First-principles data

Compound; Space group; Theory; Result
rhombohedral Bi6MnSe10; R-3m; r²SCAN+rVV10; "average phonon wavenumber 105 cm^-1; Debye temperature θD from the average phonon frequency 202 K; width of the largest phonon bandgap 0 cm^-1; ZPVE 19.6 meV per atom; isochoric specific heat capacity (298 K) 0.197 kJ/(kg K)"
scheelite-type calcium molybdate; I41/a; DFT (r2SCAN); "centroid of the Ca-projected phonon DOS 200 cm^-1; centroid of the Mo-projected phonon DOS 287 cm^-1; centroid of the O-projected phonon DOS 443 cm^-1"
orthorhombic CsFeS2; Immm; r²SCAN+rVV10; "centroid of the Cs-projected phonon DOS 55 cm^-1; centroid of the Fe-projected phonon DOS 218 cm^-1; centroid of the S-projected phonon DOS 223 cm^-1"
C7H6N4Zn; C2/c; r²SCAN+rVV10; "centroid of the Zn-projected phonon DOS 199 cm^-1; centroid of the C-projected phonon DOS 868 cm^-1; centroid of the N-projected phonon DOS 741 cm^-1; centroid of the H-projected phonon DOS 1643 cm^-1"
monoclinic Ru(TeO3)2; P21/c; DFT (r2SCAN); "centroid of the Ru-projected phonon DOS 262 cm^-1; centroid of the Te-projected phonon DOS 167 cm^-1; centroid of the O-projected phonon DOS 441 cm^-1"
monoclinic TlHg5Cl11; C2/m; r²SCAN+rVV10; "centroid of the Tl-projected phonon DOS 30 cm^-1; centroid of the Hg-projected phonon DOS 68 cm^-1; centroid of the Cl-projected phonon DOS 161 cm^-1"
rhombohedral Sc6NbO12; R-3; DFT (r2SCAN); "average phonon wavenumber 340 cm^-1; Debye temperature θD from the average phonon frequency 651 K; width of the largest phonon bandgap 89 cm^-1; ZPVE 63.1 meV per atom; isochoric specific heat capacity (298 K) 0.672 kJ/(kg K)"
tetragonal Zn2MnO4; P4322; r²SCAN+U; "centroid of the Zn-projected phonon DOS 183 cm^-1; centroid of the Mn-projected phonon DOS 343 cm^-1; centroid of the O-projected phonon DOS 463 cm^-1"